r²SCAN run on platinum (Pt) (space group Fm-3m, No. 225), interstitial Ar (Ar_i), most stable site, Ar takes a site of Pt and pushes that atom out, Ar next to 13 Pt, host Pt displaced off the lattice sites (remark: run without spin, though r2SCAN would give the crystal moments) finished: q_Bader(Ar) = -0.05 e, argon atomic volume V from Bader partitioning = 14.1 Å^3
r²SCAN+rVV10 run on amorphous GeO2, one Ar atom, at one cell's lowest site, centred 3.15 Å from the nearest atom of the undisturbed glass, closest contact Ar to O 3.17 Å, at rest (remark: a learned potential made the glass) finished: net atomic charge on Ar (Bader) = 0.00 e, displacement of the most displaced atom of the amorphous host = 0.03 Å, glass strain energy = 0.00 eV